{"formula": "tetragonal Ru4GeSi3", "sg": "P4/mmm", "case": "gallium dopant on a germanium site (Ga_{Ge}), on 1 of 4 sublattice sites", "xc": "r²SCAN", "DOS within ~0.4 eV of E_F [states/eV per atom]": 0.161}